Within r2SCAN meta-GGA, BaIr2B2 in I4/mmm is found to have a shear modulus G of 67 GPa and a Young's modulus of 167 GPa.

Within r2SCAN meta-GGA, TiFe6Ga6 in Immm is found to have a V/N of 13.7 Å³/atom.

Nb3C in Pmmn was studied in r2SCAN meta-GGA, where its formation energy per atom equals -0.36 eV per atom.

Within r2SCAN meta-GGA, ordered CaTe0.25Se0.75 in R3m (temperature: 300) is found to have a r2SCAN BTE lattice thermal conductivity along c at 300 K of 1.74 W m⁻¹ K⁻¹.

Within r2SCAN meta-GGA, La2CdGe3 in Pnma is found to have a shear modulus G of 41 GPa and a Young's modulus of 101 GPa.

Within r2SCAN meta-GGA, KAlTiO4 in P31c is found to have a V/N of 16.4 Å³/atom.

BaGaBi2 in I4/mmm was studied in r2SCAN meta-GGA, where its formation energy per atom equals -0.55 eV per atom.

LaRhIn2 in Cmcm was studied in r2SCAN+rVV10, where its median-to-maximum ratio of the plasma frequencies along the three principal axes equals 0.93, its solar absorptance of a flat surface equals 47 %, its visible light transmission (VLT) at 10 nm film thickness equals 21 %, its Q_LSP (−ε′/ε″) at 633 nm equals 0.00, its reflectance at 633 nm equals 51 % and its 633 nm reflectivity contrast between light polarizations equals 11 points.

Within r2SCAN+rVV10, a (010)-oriented surface of ZrNbO4 in C2/m is found to have a surface formation energy of 0.99 J/m^2.

Within r2SCAN+rVV10, AcN in P63mc is found to have a formation energy per atom of -1.33 eV per atom.

In experiments on In2Te3 (fcc, F-43m), the density is 5.78 g/cm³. Within HSE06+D3, In2Te3 in P-3m1 is found to have a mass per unit volume of 6.95 g/cm3 and an E_compound − E_competing phases of 48 meV atom⁻¹.

Ag2ZnSnTe4 in I-42m was studied in r2SCAN meta-GGA, where its V/N equals 32.2 Å³/atom.

Within r2SCAN meta-GGA, BiAl(BO3)2 in R-3 is found to have a mass per unit volume of 5.76 g/cm3, an E_compound − E_competing phases of 3 meV atom⁻¹ and an atomisation energy per atom of 6.01 eV per atom.

Ca3Au in Pnma was studied in r2SCAN+rVV10, where its mass per unit volume equals 4.06 g/cm3, its E_compound − E_competing phases equals 2 meV atom⁻¹, its atomisation energy per atom equals 3.09 eV per atom and its total DOS at the Fermi energy equals 0.88 per eV per atom.

Within r2SCAN meta-GGA, GdCo4B in P6/mmm is found to have a K_0 of 160 GPa.

KCuZrS3 in Cmcm was studied in HSE06, on the structure from r2SCAN, of the electrons alone, at long wavelengths, where its HSE06 birefringence equals 0.721 and its refractive index n (HSE06) equals 2.508.

Rb2SiAs2 in Ibam was studied in HSE06 hybrid DFT, where its calculated band gap equals 1.70 eV.

MgNi2O4 in I41/amd was studied in r2SCAN+U, where its mass per unit volume equals 4.90 g/cm3 and its E_compound − E_competing phases equals 37 meV atom⁻¹.

Within r2SCAN meta-GGA, Gd2O2Te in I4/mmm is found to have a magnetization M of 0.00 μB/atom.

Within vdW-DF3-opt2, Ta2NbMoTe8 in Pm is found to have a V/N of 26.0 Å³/atom.

Within r2SCAN, with independent particles, Pd2Te in Cmc21 is found to have an imaginary refractive index k of the film at 365 nm of 2.15 and a film RI at 365 nm of 2.35.

CdAl4Sb4S in R3m (temperature: 300) was studied in DFT (PBEsol), where its lattice thermal conductivity along the most conductive direction at 300 K from the Boltzmann transport equation with PBEsol equals 12.39 W m⁻¹ K⁻¹, its orientation-averaged κ_ph at 300 K with all elements monoisotopic, from PBEsol Boltzmann transport equals 11.22 W m⁻¹ K⁻¹, its four-phonon scattering fraction for heat-carrying phonons at 300 K (BTE, PBEsol) equals 20.7 %, its mean free path at which the normalised cumulative κ_ph reaches 0.5 at 300 K in PBEsol BTE calculations equals 103.9 nm, its κ_lat (a axis, 300 K, PBEsol BTE) equals 12.39 W m⁻¹ K⁻¹ and its BTE-calculated LTC parallel to the b axis at 300 K using the PBEsol functional equals 12.39 W m⁻¹ K⁻¹.

Ba2VN3 in Cmce was studied in r2SCAN meta-GGA, where its formation energy per atom equals -1.30 eV per atom.

SrAs2O6 in P-31m was studied in HSE06, on the structure from r2SCAN, of the electrons alone, at long wavelengths, where its HSE06 birefringence equals 0.149 and its refractive index n (HSE06) equals 1.778.